Calculated properties

1. PbSnO3 [R-3], Al substituting for Sn, 1 in 8: BEEF-vdW (remark: doubtful: it includes the strain energy of another functional's geometry) energy of substitution -1.45 eV
2. CaSc₄NiO₈ [R3m]: r2SCAN+rVV10 largest single-site spin moment (m_max) 1.667 μ_B
3. Ge3SiC4 [Cm]: B1WC computed widest band gap in the vicinity of the Fermi level 0.816 eV, computed occupied-unoccupied gap 0.816 eV
4. CrAlSe₃ [Cmc2₁]: r2SCAN hole effective mass (harmonic mean over directions) 0.723 m_0, largest single-site spin moment (m_max) 3.055 μ_B
5. HfZr₂Pd₄As₄ [P1], neutral vacant Zr site (5-fold site), simulation box of 33 atoms: optB88-vdW density of states within about 0.4 eV of the Fermi energy 0.420 states/eV per atom
6. ordered Sn₀.₆₂₅Ge₀.₃₇₅O [Pmm2]: TM computed min. direct gap 0.291 eV
7. Cd3STe2 [P1], Sb substituting for Te (site 2 of 4), 1 in 8: r2SCAN lattice parameter a 4.397 Å, lattice constant b 7.792 Å, lattice constant c 11.96 Å, average bond length at the dopant site (4 nearest neighbors) 2.749 Å, lattice volume change on a per-atom basis -0.375 %
8. RuIr₂NiAl₄ [P4mm]: r2SCAN lattice parameter a 2.982 Å, lattice constant c 11.66 Å
9. Pb₂CdSnSe₄ [R3̄m], neutral vacant Pb site, simulation box of 32 atoms: DD-r2SCANH computed widest band gap in the vicinity of the Fermi level 0.389 eV, computed occupied-unoccupied gap 0.292 eV
10. ordered Mg₀.₃₇₅Cd₀.₃₇₅Zn₀.₂₅O [C2/m], neutral Cd-on-Zn antisite defect, simulation box of 32 atoms: HSE06 average nearest-neighbor outward relaxation at the defect site 0.088 Å, maximum host-atom displacement 0.111 Å
11. Gd₂Si₂O₇ [C2/m], Sb at the Si position, on 1 of 6 sublattice sites: PBE0 computed occupied-unoccupied gap 2.671 eV, total magnetic moment per cell 43 μ_B, largest single-site spin moment (m_max) 6.934 μ_B
12. Zr4Pd2BiSb5 [I-42m]: PBEsol formation energy per atom -0.59 eV atom⁻¹
13. LaNiGeN [P4/nmm], neutral Ni-on-Ge antisite defect, simulation box of 32 atoms: r2SCAN (remark: doubtful: the result may have an error that comes from the set-up or the analysis) average nearest-neighbor outward relaxation at the defect site 0.033 Å
14. Ag₂CuAl₂ [R3̄m], (101̄1)-oriented surface, film thickness 7.4 Å: LDA density of states within about 0.2 eV of the Fermi energy 0.355 states/eV per atom
15. Mg3CdS2Se2 [Cmm2], neutral Se vacancy, 32-atom cell, from the pure elements: HSE06 E_f 3.73 eV
16. MgGa2SiN4 [I-42m], (100) surface, 4.5 Å film: PBEsol computed VBM–CBM gap 0.00 eV
17. NiSbTe [P2₁3], (110)-oriented surface, film thickness 8.9 Å: MS-PBEl work function 4.44 eV
18. MgTe [F-43m], Si substituting for Te, 1 in 16: RS-DDH total magnetic moment per cell 2 μ_B, largest single-site spin moment (m_max) 0.400 μ_B
19. Sc₅AlN₆ [Cmmm], neutral vacant Sc site (site 2 of 3), simulation box of 24 atoms: r2SCAN+rVV10 (remark: doubtful: the moment doesn't fit the electron count, so bands are partly filled on this k-mesh) total magnetic moment per cell 1.656 μ_B, largest single-site spin moment (m_max) 0.321 μ_B
20. Ti3Fe [Cmcm], neutral Fe interstitial, 24-atom cell, Fe-rich: PBEsol E_f 1.09 eV
21. ZrNb₂Pt [Ama2]: PBEsol density of states within about 0.4 eV of the Fermi energy 0.805 states/eV per atom
22. Mn₂Fe₂Pd₃Ni [F222]: HSE06 density of states within about 0.4 eV of the Fermi energy 0.317 states/eV per atom, spin polarisation near the Fermi level -33.40 %, largest single-site spin moment (m_max) 4.156 μ_B
23. SrPdSb [I4₁md], (100)-oriented surface, film thickness 9.0 Å: PBEsol work function 3.55 eV
24. ordered In₀.₅Ga₀.₅As₀.₅Sb₀.₅ [P222₁], (110)-oriented surface, film thickness 8.6 Å: r2SCAN valence band maximum below the vacuum level 4.94 eV
25. LaYAg2 [P4/mmm]: r2SCAN density of states within about 0.2 eV of the Fermi energy 0.773 states/eV per atom, Fermi velocity averaged over the Fermi surface 4.485 10⁵ m/s
26. TaCuGe [Pnma], (001) surface, 11.1 Å film: r2SCAN work function 4.31 eV
27. chalcopyrite CdGeP₂, Fe at the Ge position, on 1 of 8 sublattice sites: r2SCAN+rVV10 energy of substitution 1.36 eV
28. Sn₅GeSe₆ [C2/m], (010)-oriented surface, film thickness 12.5 Å: HSE06 computed min. direct gap 1.206 eV
29. Hf₂Zn₂Ga [Cmmm], (110)-oriented surface, film thickness 12.0 Å: PBEsol computed VBM–CBM gap 0.00 eV
30. In7AlAs5Sb3 [Pm], neutral In interstitial, 32-atom cell, from the pure elements: PBEsol (remark: doubtful) E_f 2.03 eV
31. ordered NbW₂.₅Mo₂.₅ [C2/m], neutral vacant Nb site, simulation box of 36 atoms: r2SCAN density of states within about 0.4 eV of the Fermi energy 0.522 states/eV per atom
32. Sc₂Zn₃Si [Fmmm]: vdW-DF3-opt2 formation energy per atom -0.50 eV atom⁻¹